Simulation summary

Task: estimate the r2SCAN meta-GGA result for monoclinic O8 Te3 Zn2 [C2/c].
Answer: incompressibility 47 GPa

Task: estimate the r2SCAN meta-GGA result for tetragonal Be1 S2 Zn1 [P4̄m2].
Answer: incompressibility 87 GPa

Q: What does r2SCAN+U give for triclinic Mn3 O14 P4 [P1̄]?
A: The incompressibility is 35 GPa.

Task: estimate the r2SCAN+rVV10 result for tetragonal Ga4 Ge1 Sb2 Se1 [I4̄2m].
Answer: incompressibility 58 GPa

Q: What does r2SCAN+rVV10 give for rhombohedral Pt2 S3 [R3̄m]?
A: The incompressibility is 59 GPa.

Task: estimate the r2SCAN meta-GGA result for monoclinic Cs1 O5 Se1 V1 [P2₁].
Answer: incompressibility 28 GPa

Q: What does r2SCAN+U give for triclinic Ca2 O6 Ta1 V1 [P1̄]?
A: The incompressibility is 179 GPa.

Task: estimate the r2SCAN meta-GGA result for Mn2TiS4 [Cm].
Answer: incompressibility 59 GPa

Q: What does r2SCAN meta-GGA give for orthorhombic Al1 Cu1 Hf1 S4 [Imma]?
A: The incompressibility is 92 GPa.

Q: What does r2SCAN meta-GGA give for monoclinic O8 V2 Zn3 [C2/c]?
A: The incompressibility is 92 GPa.
When O8 V2 Zn3 (kagome staircase) is measured, the bulk modulus is 120 GPa (powder, 298 K, XRD compression).

Q: What does r2SCAN meta-GGA give for rhombohedral Au2 Pt1 Sc4 Zn1 [R3̄m]?
A: The incompressibility is 112 GPa.

Q: What does r2SCAN+U give for mozartite CaMnSiO₄(OH)?
A: The incompressibility is 115 GPa.

Task: estimate the r2SCAN+rVV10 result for NiCoSe4 [P2/m].
Answer: incompressibility 65 GPa

Task: estimate the r2SCAN meta-GGA result for tetragonal Al1 Cu4 Ge3 Sr2 [P4̄m2].
Answer: incompressibility 79 GPa

Task: estimate the r2SCAN meta-GGA result for tetragonal Ag1 Fe1 Pd1 Pt1 [P4mm].
Answer: incompressibility 162 GPa

Q: What does r2SCAN meta-GGA give for cubic Sb1 Sn1 V6 [Pm3̄]?
A: The incompressibility is 181 GPa.